Calculated properties

## isolated Mo adatom on clean β-Si3N4(0001)
rev-vdW-DF2 results
remark: the same calculation in r2SCAN+rVV10 missed its lab check on metal adatoms; the surface is metastable, as it has a lower form
adatom binding energy relative to the free atom (negative = bound): -5.908 eV

## pristine (10-10)-oriented slab of wurtzite-phase ZnO, Ti atom (in Cl2Ti; bonded to 2 Cl, and to 4 O of the surface) of the adsorbed product of the step TiCl3* → TiCl2* + Cl* (earlier: TiCl4 dissociates at its bond to Cl), adsorbate coverage of 0.75 per nm²
r²SCAN ΔSCF on r²SCAN+rVV10 geometries results
remark: its lab check passed, but had no case like this; its calibration, in a metal, may not carry over; the product may have lower forms; less sure, as electrons probably drifted into a level that the hole pulls down; less sure for a transition metal in a compound
Ti 2p3/2 core-level binding energy (CLBE, from the surface's pre-adsorption vacuum level, aligned to one measured peak): 462.60 eV

## fluorinated monoclinic HfO2(-111) surface (18.3 F/nm²), surface Hf atom (bonded to 4 F and 4 O; 2.3 Å below the adsorbate-free surface's top heavy atom) beside intact adsorbed AlMe2Cl, adsorbate coverage of 0.76 per nm²
r²SCAN ΔSCF on r²SCAN+rVV10 geometries results
remark: its lab check passed, but had no case like this; the surface is metastable, as it has a lower form; a bond of the surface opens; less sure, as electrons probably drifted into a level that the hole pulls down; less sure for a transition metal in a compound
Hf 4f7/2 core-level shift with respect to the substrate line: 1.09 eV
final-state term of ΔEB(Hf 4f7/2) relative to the substrate peak: 0.10 eV

## W2C [P-31m], vacancy-assisted La migration, substitutional on the W site, paired with V_W
optB86b-vdW on r²SCAN geometries results
remark: not checked against measurements; activation energies built on it missed their lab check
migration barrier within the (001) plane: 4.30 eV
Em (3D), upper bound: 4.57 eV
energy of the highest solute–vacancy exchange transition state above the lowest-energy solute–vacancy pair: 4.04 eV

## Pb-doped SrTiO3 perovskite (4 Pb replacing Sr per 8 f.u.), single SQS, zero stress, space group P42mc, pseudocubic axes a ≤ b ≤ c
DFT (LDA) results
remark: the same calculation in PBEsol on the r2SCAN+rVV10 structure missed its lab check
ε∞ along a: 6.93
bb component of the electronic dielectric tensor: 6.93
ε∞ along c: 6.56

## single interstitial Ca atom in a-Ta3N5, charge q = +2, EF − E_VBM = Eg/2, mean of the per-cell minimum-energy sites
DD-PBE0 on r²SCAN geometries results
remark: not checked against measurements; a learned potential made the glass
solution energy (atomic Ca reference): -6.67 eV

## PdSi [Pnma], free-standing 0.61 nm diameter [001] nanowire, 12 atoms per repeat, as Pd6Si6
PBEsol + non-self-consistent spin-orbit coupling on rescaled r²SCAN geometries results
electronic density of states at the Fermi energy, N(EF): 0.580 states/(eV atom)

## BeSe [F-43m], cleavage on the (111) plane, cut between atomic planes 2.24 Å apart, with Be outermost on one side and Se on the other
DFT-r2SCAN results
remark: may depend on the slab's thickness
unrelaxed cleavage energy at full separation: 3.751 J/m²

## subsurface O interstitial at the Al-terminated NiAl(100) surface, 1.5 O atoms/nm², lowest-energy site 2.15–4.3 Å below the surface
rev-vdW-DF2 results
largest host-lattice atomic displacement u_max: 0.49 Å
energy cost of distorting the host lattice: 1.39 eV

## protonolysis reaction PtF6 + HN(CH3)2 → Pt(N(CH3)2)F5 + HF in the gas phase
ωB97X-D3(BJ) results
remark: spin-contaminated; a species has a lower, rearranged form
newly formed Pt–N bond distance in product 1: 1.91 Å
Pt–N Mayer bond order in the first product (new bond): 0.96
q_Hirshfeld(Pt) in product 1: 0.86 e

## CH3CH2I* → CH3CHI* + H* step on the (0001) facet of Ru precovered with 1.3 DMBD per nm², 1.59 nm² cell, dmbd: 2,3-dimethylbutadiene
rev-vdW-DF2 results
remark: not checked against measurements
ΔE_rxn (species adsorbed separately): 1.44 eV

## monoclinic ZrO2 [P21/c], Y_{Zr}-C_{O} complex, charge state 0, 3-fold coordinated O site, C1 symmetry
PBEsol at r²SCAN's lattice results
C–O bond length at the defect: 1.426 Å

## cassiterite (SnO2), Co_{Sn} defect, charge 0, spin 1/2, about D2h symmetry, nucleus: Sn with 6 O at 2.05 to 2.08 Å, 3.15 Å from the atom with the most spin, mean of 2 alike
r²SCAN on HSE06 geometries results
remark: the isotropic part lacks core polarization
a_iso(¹¹⁹Sn): 56.2 MHz
anisotropic ¹¹⁹Sn hyperfine coupling constant b (A∥ = a + 2b): -0.74 MHz

## zinc-blende ZnTe, Ge_{Zn} defect, lowest-energy structure taken separately for each charge
DFT-HSE06 results
remark: not checked against measurements
charge-state transition level (+2/+1) referenced to the VBM: 0.53 eV
dε(+2/+1)/dP, referenced to the VBM: -4 meV/GPa
pressure coefficient of the (+2/+1) transition level relative to the conduction band, as depth below the CBM: 114 meV/GPa

## bare (111)-oriented Rh, band of the rock of CH2 bonded to C and two Rh (one mode per cell) at the reacting site before the step Et* + H* → C2H6 (earlier: C2H6 dissociates at a bond to H), in-plane cell area of 1.0 nm²
rev-vdW-DF2 results
remark: not checked against measurements
infrared intensity I⊥ (per cell, field perpendicular to the surface plane): 0.1 km/mol

## Al2SiO5 with an amorphous structure, reaction Si-O + H2 → Si-H + H-O of one molecule with one Si-O bond, at a representative 1.64 Å Si–O bond, with the attacked Si coordinated by 4 O, and the leaving O by 1 Si and 2 Al at 128° and 132° to that bond
PBE0-D3(BJ) on r²SCAN+rVV10 geometries results
remark: the same calculation in r2SCAN+rVV10 missed its lab check on reaction energies; a learned potential made the glass; other bonds change too; the search is unsure in glasses with a metal
reaction energy relative to the gas-phase molecule and the pristine glass (negative = exothermic): 1.35 eV

## amorphous Ga-Zn oxide (Ga:Zn = 2:1), Ga atom (bonded to 4 O; 3.70 Å from the defect) at an O vacancy holding one H (charge +1; as H on metal; the missing O was bonded to 2 Ga and 2 Zn; nearest metals Ga at 2.2 Å, Zn at 2.4 Å, Ga at 2.4 Å, Zn at 2.6 Å and Ga at 3.5 Å)
DFT-r2SCAN results
remark: such values missed their lab check; a learned potential made the glass; the sign means little, as η is near 1
⁷¹Ga quadrupole coupling constant (C_Q): 13.4 MHz
quadrupolar asymmetry: 0.93

## product complex of the gas-phase ligand exchange Cu(P(CH3)3)(acac) + SiH2Cl2 → Cu(P(CH3)3)Cl + SiH2ClOC(CH3)(CHC(CH3)(O)), singlet; acac: acetylacetonate
PBE0-D3(BJ)//ωB97X-D3(BJ) results
remark: not checked against measurements
ΔH(298 K) relative to separated reactants: -91.0 kJ mol⁻¹

## Hf0.5Zr0.5O2 with the monoclinic P21/c structure and dual cation substitution by Sc (6.25%) and P (6.25%), fully relaxed Hf14Zr14Sc2P2O64 supercell, one special quasi-random structure
DFT-HSE06 results
average low-frequency dielectric constant at constant strain: 18.6
lowest principal low-frequency permittivity at constant strain, electronic plus ionic: 15.9
median principal value of the static relative permittivity tensor, constant strain: 18.4
largest principal static εr at constant strain: 21.5

## gas-phase dissociative ionization e⁻ + Sb(tBu)Cl2 → Sb(tBu)Cl⁺ + Cl + 2 e⁻
B2GP-PLYP-D3(BJ)//ωB97X-D3(BJ) results
remark: not checked against measurements
0 K thermochemical limit for the reaction: 11.08 eV

## Ni(cyclo[C(CHCH3)CHCHCHCH]) adsorbed on Ni/Si-terminated NiSi(010) (axes b < a < c)
rev-vdW-DF2 results
remark: a bond is so stretched that an adsorbate may be little more than its pieces
adsorbate net charge from Bader charge analysis: -1.73 e
change in work function due to adsorption of one adsorbate per 1.16 nm²: -0.92 eV
highest harmonic wavenumber of the adsorbate: 3124 cm^-1

## bilayer of GaSe-type GaInS2 (S-Ga-In-S from the bottom) on GaSe-type GaInS2 (S-In-Ga-S from the bottom) in AbbA BccB stacking, atomic planes listed from the bottom, A/B/C for anions and a/b/c for cations
rev-vdW-DF2 results
remark: not checked against measurements
perpendicular distance between facing atomic planes of neighbouring layers: 3.051 Å
potential step (top vacuum minus bottom vacuum): -6.5 mV
wavenumber of the rigid-layer shear mode: 16.1 cm^-1
interlayer breathing frequency ωLB in the rigid-layer model: 28.0 cm^-1
site-averaged interlayer electrostatic potential difference φ_upper − φ_lower: -6.5 mV

## glassy InGaZnO4, O atom (bonded to 2 In and 2 Zn; to 3 In without the defect; 2.61 Å from the defect) at an O vacancy with one H 2.3 Å away (charge -1; as H on metal; the missing O was bonded to 3 In and 1 Ga; the metals nearest to the vacant site are In at 1.9 Å, In at 1.9 Å, Ga at 2.1 Å, In at 2.6 Å and Ga at 3.6 Å)
DFT-r2SCAN results
remark: not checked against measurements; a learned potential made the glass; it may ionize in a larger cell; metals trap two of the electrons, and in HSE06 such forms are almost never as stable as charge +1; without the cell's charged background, about 0.2 eV higher per unit of positive charge; with the core hole its sign may differ
initial-state O 1s core-level shift (CLS) from the mean O binding energy in the defect-free film: -0.32 eV
initial-state O 1s core-level binding energy shift relative to the same atom in the defect-free structure: -0.04 eV

## amorphous gallium zinc oxide with an atomic Ga:Zn ratio of 5:1, O atom (bonded to 3 Ga; 2.81 Å from the defect) at an O vacancy (charge 0; the missing O was bonded to 3 Ga; nearest metals Ga at 1.4 Å, Ga at 1.6 Å, Ga at 2.6 Å, Ga at 3.3 Å and Ga at 3.3 Å)
HSE06 on r²SCAN geometries results
remark: such values missed their lab check; a learned potential made the glass; includes a lasting rearrangement of the glass
C_Q(¹⁷O): 6.20 MHz

## single Ag impurity atom in amorphous BN with sp² bonding, charge state +1, averaged over cells
HSE06 on r²SCAN geometries results
remark: not checked against measurements; the glass is a bond-switching model
migration energy barrier to a distance of 10 Å, referenced to the lowest site: 1.58 eV

## tetragonal PbTiO3 [P4mm], Er on Pb's site
DFT-r2SCAN results
Q_Bader(Er), q = +1: 2.26 e

## 3C-SiC [F-43m], interstitial H, net spin 1 μB at charge 0 and 0 μB at charge -1, in a metastable form at charge 0
DD-r²SCAN results
remark: one charge is never the lowest (negative U)
mass-weighted displacement ΔQ between charge states 0 and -1: 0.95 amu^½ Å
maximum atomic displacement between charge states 0 and -1: 0.08 Å

## Ge–Si bond cleavage in Ge(OH)3-SiH3 (a cluster model of SiGe) by HF together with H3O⁺ in aqueous solution, 3 additional explicit water molecules, 1 M preassociated etchant, associative pathway
ωB97M-V/C-PCM//B3LYP-D4 results
remark: this method missed its lab check; ωB97M-V's barriers for Ge and SiGe are far above those from measured etch rates
maximum Gibbs energy rise from the reactants or any on- or off-path minimum to a later transition state at 25 °C: 211.8 kJ mol⁻¹
log10 k (Eyring, per bond, k in s⁻¹, 25 °C, 1 M preassociated etchant): -24.3

## LaAlO3 with an amorphous structure, one Ne atom, at one cell's bottleneck, in a ring of 2 Al, 2 La and 4 O atoms, centred 1.15 Å from the nearest atom of the undisturbed glass, closest contact Ne to O 2.33 Å, at the transition state
r²SCAN+rVV10 results
remark: a learned potential made the glass; bonds of the glass change; the top is approximate, as no saddle converged
harmonic wavenumber ν̃ of the highest-frequency guest mode in a rigid glass matrix: 370 cm^-1
2nd highest harmonic frequency of the guest (host atoms fixed): 260 cm^-1

## ligand-exchange pathway from SnH(CH3)3 + BH3 to SnH2(CH3)2 + BH2CH3 in the gas phase
ωB97X-D3(BJ) results
distance between the Sn and C atoms of the reacting bond in the first reactant: 2.13 Å
Sn-C Mayer BO (reacting bond, reactant 1): 1.03
Hirshfeld partial charge on the Sn atom of the first reactant: 0.47 e
reacting B-H bond distance in reactant 2: 1.20 Å
Mayer bond order (MBO) of the reactive B–H bond in the second reactant: 0.98
Hirshfeld charge of the boron atom in the second reactant: 0.18 e

## reaction Ir(C2H4)2(Cp)* + O* → Ir(cyclo[CCHCHCHCH])(C2H4)2* + OH* on Ir(111) precovered with 7.4 O per nm², in-plane cell area 1.61 nm²
harmonic transition-state theory on RPBE//rev-vdW-DF2 results
remark: may be too fast, as any rise to the separated fragments isn't counted
log₁₀(k1/s⁻¹), forward step, per site with θ = 1 for each adsorbed reactant, T = 200 °C: 6.5
log₁₀(k1/s⁻¹), forward step, per site with θ = 1 for each adsorbed reactant, T = 300 °C: 7.8
log₁₀(k1/s⁻¹), forward step, per site with θ = 1 for each adsorbed reactant, T = 400 °C: 8.7

## single In adatom on the adsorbate-free Ti-terminated TiN(111) face
transition-state theory on r²SCAN+rVV10 with rev-vdW-DF2's prefactor results
remark: this method missed its lab check on barriers; the program warned about an electronic state; the slab's magnetism may be an artefact; only a scale, as the barrier is under 3 kT
hop frequency per pathway in the easiest direction at 100 °C: 1.4e+11 s⁻¹
hop frequency per pathway in the easiest direction at 250 °C: 2.9e+11 s⁻¹
hop frequency per pathway in the easiest direction at 400 °C: 4.2e+11 s⁻¹